Formula & Symmetry & Case & Functional & Remark & Substitution energy [eV] \\
\hline
BeHgS2 & P-4m2 & indium on the mercury site, 1/8 substitution & r²SCAN & - & 0.2 \\
Ca3Ir4Si4 & I-42m & Ag substituting for Ir, 1 in 12 & r²SCAN & - & 1.9 \\
SnAl4O7 & Pmn2_1 & phosphorus on the oxygen site (site 4 of 4), 1/28 substitution & MACE-MPA-0 (machine-learned potential) & - & 6.6 \\
Th2N2Se & P-3m1 & tellurium on the selenium site, 1/6 substitution & r²SCAN & - & 1.2 \\
Y3GeTe2 & C2/m & lutetium on the yttrium site (site 2 of 2), 1/18 substitution & rev-vdW-DF2 & doubtful: it includes the strain energy of another functional's geometry & 0.4 \\
A15 niobium stannide & Pm-3n & yttrium on the niobium site, 1/24 substitution & MS-B86bl & doubtful: it includes the strain energy of another functional's geometry & 1.0 \\
dihafnium silicide (Hf2Si) & I4/mcm & lutetium on the hafnium site, 1/16 substitution & SG4 & - & 0.7 \\
Mg2Ir5B2Ge & P4/mbm & carbon on the boron site, 1/8 substitution & r²SCAN & - & 2.7 \\
Ti2MoPd & P4/mmm & rhenium on the molybdenum site, 1/8 substitution & MS-PBEl & - & -0.7 \\
Pd2NiAu & P4/mmm & lithium on the gold site, 1/8 substitution & GGA-PBEsol & - & -0.9 \\
rutile vanadium(IV) oxide & P4_2/mnm & molybdenum on the vanadium site, 1/8 substitution & GGA-PBEsol & - & 1.5 \\
Sr3Sc4O9 & R3 & yttrium on the strontium site (site 3 of 3), 1/6 substitution & GGA-PBEsol & - & 0.2 \\
Ba2Nb5O9 & P4/mmm & Sc substituting for Nb (5-fold site), 1 in 10 & PET-OMat-S (machine-learned potential) & - & -2.4 \\
δ-tungsten mononitride & - & rhodium on the tungsten site, 1/18 substitution & r²SCAN & - & -0.3 \\
MgLa3Al2 & P4/mmm & Ni substituting for Al, 1 in 8 & LDA & doubtful: it includes the strain energy of another functional's geometry & 0.4 \\
Au7Cu2 & P-31m & platinum on the gold site (next to 6 Au and 6 Cu), 1/21 substitution & r²SCAN & doubtful & -0.2 \\